At the DFT-r2SCAN level, an ordered alloy with carbon at a site fraction x = 1/8 on the nitrogen sublattice of aluminum nitride (AlN) [P63mc, no. 186] (wurtzite structure, neutral Al8N7C cell of symmetry Cm, in tension along [0001], other stresses relaxed) (remark: the cell distorts with no load, and only one orientation of that was followed) shows an interatomic distance of the most elongated Al-N neighbor pair at 0% strain in tension of 1.909 Å, an interatomic distance of the most elongated Al-N neighbor pair at 1% strain in tension of 1.917 Å, an interatomic distance of the most elongated Al-N neighbor pair at 2.5% strain in tension of 1.931 Å and an interatomic distance of the most elongated Al-N neighbor pair at 3.1% strain in tension of 1.937 Å.